DFT results

Calculations on a Zr atom (bonded to 4 Cl, and to 2 N of the surface) of intact adsorbed ZrCl4 on bare GaN(10-10) (coverage 1.01 per nm²) with PBEsol ΔSCF on r2SCAN+rVV10 geometries (remark: not checked against measurements; less sure, as electrons probably drifted into a level that the hole pulls down; less sure for a transition metal in a compound) yield a Zr 3d5/2 core-level shift with respect to Zr bound to 4 Cl atoms in gaseous ZrCl₄ of -2.16 eV. With PBEsol ΔSCF on r2SCAN+rVV10 geometries, we obtain for a Zr atom (in C6H16N2Zr; bonded to 2 N, and to 3 O of the surface) of the adsorbed product of the step O-H* + O-Zr(NEtMe)3* → (O)2Zr(NEtMe)2* + HNEtMe (earlier: Zr(NEtMe)4 binds at O-H and loses NEtMe as HNEtMe) on hexagonal La₂O₃(0001) hydroxylated to 10.0 OH groups/nm² (at a coverage of 0.83/nm²) (remark: not checked against measurements; one of several forms of this termination; the surface is metastable, as it has a lower form; the product may have lower forms; a little less sure, as it converged slowly; less sure for a transition metal in a compound) a core-level Zr 3d5/2 binding-energy shift (relative to Zr bonded to 4 N in gaseous Zr(NEtMe)4) of -1.46 eV.